At the PBE0-D3(BJ)/SMD//B3LYP-D4 level, the aqueous reaction SiF3-NHSiH3 + OH⁻ (Si–N scission, SiN_x cluster model) (1 M etchant, 6 more waters treated explicitly, associative channel) (remark: this method missed its lab check; ωB97M-V's Si-N barriers are far below those from measured etch rates) shows a Δ‡G at 25 °C (greatest increase from the reactants or any preceding local minimum) of 58.7 kJ mol⁻¹ and a lg(k/s⁻¹) per bond from Eyring theory at 25 °C and c(etchant) = 1 mol/L of 2.5.

According to transition-state theory on r²SCAN+rVV10, the etch step (*Si)(*SiH)2Si• + COF2(g) → (*Si)(*SiH)2SiF + COF(g) (the dangling bond taking F from COF2) on hydrogen-terminated silicon (110) with one Si-H bond per top-layer atom (supercell cross-section 1.25 nm²) (remark: this method missed its lab check on barriers; semilocal DFT tends to lower or remove radicals' barriers) has a log10 reaction rate (s⁻¹ per free site, from gas, 1 Torr, 25 °C) of -12.8, a log10 reaction rate (s⁻¹ per free site, from gas, 1 Torr, 250 °C) of -6.1, a log10 reaction rate (s⁻¹ per free site, from gas, 1 Torr, 600 °C) of -2.3, a log₁₀ of the surface reaction rate constant k (s⁻¹) from the adsorbed state at 25 °C of -5.2 and a log₁₀ of the surface reaction rate constant k (s⁻¹) from the adsorbed state at 250 °C of 2.5.

At the r2SCAN level, heavily beryllium-doped silicon (Fd-3m, 3.12% of sites substituted, 1.5×10²¹ cm⁻³) (regularly spaced neutral dopants, constrained to the pristine r2SCAN cell) (remark: not checked against measurements) shows a Δ(E_V − E_F) due to SOC for the undoped host with rigid bands at the same hole concentration p of 0.015 eV.

According to ωB97X-D3(BJ), the oxidative addition (OA) saddle point of the gas-phase reaction PtCl2(CO)2 + Cl2 → PtCl4(CO)2 (S = 0 pathway) (remark: spin-contaminated) has an unsigned imaginary frequency ν_i of 664 cm⁻¹, a Hirshfeld charge of the first reactant fragment of 0.08 e and an absolute net spin population of the first-reactant fragment of 0.35.

According to HSE06 ΔSCF on r²SCAN+rVV10 geometries, a surface Ga atom (bonded to 5 O, and to O of the adsorbate; 1.8 Å below the adsorbate-free surface's top heavy atom) beside the adsorbed product of the step O-GaMe2* + H2O → O-GaMe(OH)* + CH4 (earlier: GaMe3 binds at O-H and loses Me as CH4) on β-phase Ga2O3 (010) facet with a hydroxyl layer of 5.8 terminally bound and 5.8 bridge-bonded OH per nm² (adsorbed at a surface density of 0.73 × 10¹⁴ per cm²) (remark: its lab check passed, but had no case like this; its calibration, in a metal, may not carry over; the product may have lower forms) has a binding energy E_b of the gallium 2p3/2 level with respect to the vacuum level of the surface without adsorbates (calibrated to one measured line) of 1122.46 eV.

According to r2SCAN, a freestanding (111) thin film (t = 1.12 nm) of OsAl intermetallic in Pm-3m (13 atomic planes, top and bottom surfaces terminated by aluminum) (remark: not checked against measurements) has an energy ΔE above the bulk crystal at T = 0 K with Al metal as the reservoir for atoms in excess of stoichiometry of 0.331 eV/atom and a nominal-area surface energy γ (0 K, excess atoms at the chemical potential of bulk Al metal) of 2.21 J/m².

According to r²SCAN+rVV10, Sc (single atom) / free-standing pristine 1L GaSe (as adsorbed) (remark: this method missed its lab check) has an out-of-plane distance from the center plane of the sheet of 3.25 angstrom.

According to HSE06, Ca on Ga's site next to P on N's site in wurtzite GaN in P63mc (in its lowest form at each charge) (remark: its two charges lie on unlike sites or axes; a charge isn't stable at this strain; not checked against measurements) has a defect level E(+1/0) − E_v, (001) biaxial strain of -2% of 1.546 eV and a (+1/0) charge transition level above the VBM at -1% strain under uniaxial stress along [100], most favorable defect orientation of 1.225 eV.

According to HSE06, a Si dangling-bond site (neighbours: two O, one Ge) near the SiO2-on-Ge(001) interface (depth in a-SiO2 = 1.1 Å, relative to interface 2) (remark: one site in one model) has a total spin magnetization in charge state -1 of 0.00 Bohr magnetons, a length of the shortest bond formed by the Si atom, with O, charge state -1 of 1.662 angstrom and a q_IAO(Si), charge state -1 of 0.76 e.

At the RPBE//r²SCAN+rVV10 level, Br/Nb(110) with 4.3 Br atoms nm⁻² adsorbed on the originally clean surface (0.92 nm^2 surface supercell) (remark: r2SCAN+rVV10 missed its lab check on level shifts) shows an E_vac − E_F of 3.96 eV and a Φ(modified) − Φ(unmodified) of -0.42 eV.

According to PBEsol, Mg at the [-111] Σ13 (431) symmetric tilt grain boundary in fcc Cu (A = 0.98 nm² per solute) (remark: the same calculation in r2SCAN missed its lab check) has a min E_seg vs. substitutional solute in bulk Cu (E_seg < 0: segregation favored) of -0.79 eV.

According to r²SCAN+rVV10, polar orthorhombic Hf0.5Zr0.5O2 (space group Pca2_1) with 9.38% of the cations replaced by Al and 9.38% by V (no applied stress, one SQS realization with cell contents Hf13Zr13Al3V3O64) (remark: linear only in small fields) has a mean static k value at fixed strain of 42.3, a static k value along the long a-axis at fixed strain of 45.5, a static relative permittivity ε_r along the b axis at constant strain of 33.0 and a κ along the polar axis c (static, fixed strain) of 48.5.

According to HISS, H at an interstitial site in amorphous In-Sn-Zn oxide (In:Sn:Zn = 3:1:2 at. ratio) (N = 145 atoms, sample 5) (remark: a learned potential made the glass; the activation energy is too high, to judge by measurements on In-Ga-Zn oxides) has a long-range diffusion barrier relative to the most stable site, q = +1 of 1.42 eV.

According to HSE06, an O-vacancy defect with NH added, near the a-SiO2/a-InGaZnO4 heterointerface (depth in a-InGaZnO4 = 2.2 Å, relative to interface 1) (remark: one site in one model; the passivant doesn't stay bonded at the defect; the defect moves or rebonds away from this site) has a total spin magnetization in charge state +4 of 2 Bohr magnetons and a largest local magnetic moment by Hirshfeld analysis, on N, charge state +4 of 0.96 Bohr magnetons.

According to PBEsol on HSE06 geometries, Ti on In's site next to interstitial O in bixbyite In2O3 in Ia-3 (charge +2, spin 1/2, on the In site with 6 O at a mean 2.19 Å, about C1 symmetry, nucleus: In with 6 O at 2.13 to 2.24 Å, 4.94 Å from the atom with the most spin) (remark: the sign means little, as η is near 1) has a quadrupolar coupling constant C_Q of ¹¹⁵In of 89.3 MHz.

At the r²SCAN on r²SCAN+rVV10 geometries level, the adsorbed product of the step SiH(NMe2)3 → SiH(NMe2)2* + NMe2* on clean TiN(100) surface (adsorbed at a surface density of 0.86 × 10¹⁴ per cm²) (remark: the program warned about the relaxation's electronic state; the product may have lower forms) shows a work function after adsorption of 2.94 eV.

At the LAK on r²SCAN geometries level, an O atom (bonded to 4 In; to 2 In and 1 Ga without the defect; 2.53 Å from the defect) at interstitial H (charge -1; as H on metal; nearest metals Ga at 1.8 Å, In at 1.9 Å, In at 3.0 Å, In at 3.6 Å and In at 3.7 Å) in amorphous indium-gallium oxide (1:1 In:Ga) (remark: such values missed their lab check; a learned potential made the glass; usually not the lowest form at this charge; includes a lasting rearrangement of the glass; the sign means little, as η is near 1) shows a C_Q(¹⁷O) of -1.11 MHz.

According to ωB97M-V//ωB97X-D3(BJ), the gas-phase dissociative ionization e⁻ + NbF5(NHMe2) → NbF4(NHMe2) + F⁺ + 2 e⁻ (remark: not checked against measurements) has a thermochemical threshold E_th(0 K) of 22.80 eV.

At the PBEsol on r²SCAN geometries level, interstitial Na diffusion in diniobium nitride in P-31m (remark: not checked against measurements) shows an E_m in the (001) plane of 0.55 eV, a migration barrier in all three dimensions of 1.27 eV and a transition-state solution energy of Na, highest saddle, vs. elemental bulk Na of 8.34 eV.

At the HSE06-D3(BJ)//r²SCAN+rVV10 level, the etch step *GeCl2 + HCl(g) → *GeCl2-Cl + H (on 1 O) (HCl splitting its H-Cl bond; once the site has reacted with 2 HCl) on bare (110) surface of rutile GeO2 (supercell cross-section 1.07 nm²) (remark: not checked against measurements; sensitive to the slab's thickness) shows a binding energy of the reactant to the surface (negative if bound) of -0.53 eV.

At the TASK on r²SCAN geometries level, In2O3:Ti (Ia-3, [Ti] = 4.8×10²⁰ cm⁻³, 1.56% of In sites) (periodically repeated neutral dopants, site with 6 O neighbors and point symmetry 2, r2SCAN lattice constants of the pristine host, no SOC) (remark: not checked against measurements) shows a calculated host E_g without dopants of 2.666 eV.

According to r²SCAN+rVV10 on r²SCAN geometries, interstitial Ag in amorphous Zn2SiO4 (mean over the most stable site of each cell) (remark: not checked against measurements; a learned potential made the glass; inside a band) has a (2+/+) charge transition level above the VBM of -0.20 eV.

At the HSE06 on r²SCAN+rVV10 geometries level, t-phase ZrO2 (P42/nmc) doped with 6.25% Sc (cation-site basis) and 3.12% Cl (anion-site basis) (no applied stress, one SQS realization with cell contents Zr30Sc2O62Cl2) (remark: the same calculation in r2SCAN+rVV10 missed its lab check; the tetragonal cell is distorted, and is tetragonal only on average) shows an energy relative to the polar o-phase (Pca2_1) of 29.7 meV per formula unit.

At the RPBE//rev-vdW-DF2 level, SiH2Cl2 adsorbed on Si-terminated NbSi2(10-12) precovered with 7.8 CH3O per nm² (1.53 nm² cell) (remark: the same calculation in rev-vdW-DF2 missed its lab check on clean surfaces; the surface itself rearranges; an adsorbed state may be short-lived; it may split as it lands) shows an adsorption energy ΔE_ads (exothermic negative) of 0.14 eV.